First-principles data

Task: estimate the PBE result for W3MoO12 (Pmm2) ((001) plane strained biaxially by -1.5%) (remark: doubtful).
Answer: hole mass (harmonic mean over directions) 1.567 m_e

Task: estimate the r2SCAN result for Al5InSb6 (P31m).
Answer: hole mass (harmonic mean over directions) 0.216 m_e

Q: What does PBE give for Cs2HfCl3I3 (R3m)?
A: The hole mass (harmonic mean over directions) is 0.812 m_e.

Task: estimate the mBJ result for moissanite-6H (silicon carbide).
Answer: hole mass (harmonic mean over directions) 0.612 m_e
Experimentally, it has a hole mass of 1 m_e (6H, p-type, Hall measurements).